Computed values

formula  system  functional  remark  result
solute H atom at the [001] symmetric tilt CSL boundary Σ17(410) in fcc Cu  most favorable interstitial site, 1 solute per 0.79 nm² of boundary  DFT (r2SCAN)  this method missed its lab check  solute segregation energy, referenced to an interstitial site in bulk Cu (negative values favour segregation) -0.27 eV
C at the Cu(111)/TaN(0001) coincidence interface with Ta-terminated WC-type TaN  Cu replaced by a solute atom 0.3 Å from the interface, coverage one solute per 0.66 nm², 4 and 3 surface cells matched, relative rotation 30°, TaN strained -0.6% and -0.6%  DFT (r2SCAN)  not checked against measurements; an idealized interface, with no sites tried inside the TaN; the two sides sheared, so it depends on the coverage  solute segregation energy, referenced to an interstitial site in bulk Cu (negative values favour segregation) -1.05 eV
interfacial O in the Cu(111)/Ti-TiN(111) coincidence interface (Ti-terminated TiN)  solute occupying the most open Cu site, one per 0.66 nm², surface cells matched 4:3, rotated by 30°, TiN strained -2.4% and -2.4%  DFT (r2SCAN)  not checked against measurements; an idealized interface, with no sites tried inside the TiN; the solute relaxes over 1 Å off that site  solute segregation energy, referenced to an interstitial site in bulk Cu (negative values favour segregation) -2.77 eV
B at the coincidence interface of Cu(111) with bcc Ta(110)  lowest-energy interstice, 1 solute/0.78 nm², 14:10 surface cells, 10.2° twist, 3.1% and -2.7% strain in Ta  DFT (r2SCAN)  not checked against measurements; an idealized interface, with no sites tried inside the Ta  solute segregation energy, referenced to an interstitial site in bulk Cu (negative values favour segregation) -1.88 eV
hydrogen at the coincidence-lattice interface between Cu(111) and the C-terminated (-1-1-1) face of cubic 3C-SiC  1 solute per 0.72 nm², 13:9 surface unit cell match, twist angle 13.9°, SiC strain -1.4% and -1.4%  RPBE  not checked against measurements; an idealized interface, with no sites tried inside the SiC  segregation energy from interstitial solution in bulk copper to the energetically most favourable site (negative if bound) -0.60 eV